{"compound": "Al3YN4", "space_group": "Cm", "system": "gold dopant on an aluminum site (Au_Al), atomically ordered alloy, substitution at the 2a Wyckoff site, 4 neighbouring N atoms, average site–N distance 1.96 Å", "method": "HSE", "closest gold–nitrogen distance, charge state -2 [Å]": 2.09, "Au off-site displacement, q = -2 [Å]": 0.63}